Calculated properties

Pd-Hg-Al compound Pd2Hg2Al (space group Cmmm), (010) face / the study of adsorption in HSE06+D4 (starting from r²SCAN's structures) / adsorption energy of oxygen from HSE06 with the D4 dispersion correction 2.31 eV
La9O9(O3)(O2)4 (space group C2/m) / r²SCAN / formation energy -2.9 eV/atom
aluminum vanadium nitride (Al38VN39) (space group Cm), neutral v_N, N-rich conditions / r²SCAN / energy of formation 4.7 eV
Hg26O25(O3) (space group C2) / HSE / formation energy -0.2 eV/atom
NiFeCrSnO6 (space group R3) / r²SCANh / computed bandgap energy 2.9 eV
hafnium arsenide (Hf2As) (space group Pnnm) / r²SCAN / ρ 12.23 g/cc / formation energy with respect to competing phases -14 meV per atom / E_coh per atom 6.10 eV/atom / total density of states (TDOS) at EF 0.51 per eV per atom
terbium platinum germanide (TbPtGe) (space group Pnma), (101) face / RPBE / ΔE_C (RPBE) 2.85 eV
Nb5Sb9Se20 (space group P1) / r²SCAN+D4 / ρ 5.71 g/cc / formation energy with respect to competing phases 79 meV per atom / total density of states (TDOS) at EF 0.15 per eV per atom
Sc2GaHfSe6 (space group C2/m) / r²SCAN+rVV10 / modulus of rigidity (G) 21 GPa / Young's modulus 50 GPa
LaAlS3 (space group Pna21) / r²SCAN+rVV10 / magnetic moment 0.0 Bohr magnetons per atom
Ag2Cu2Te3I2 (space group P-3m1), (0001) surface / r²SCAN+rVV10 / E_vac − EF 4.7 eV
SrAl47Si16 (space group I4/mmm) / r²SCAN / formation energy 0.2 eV/atom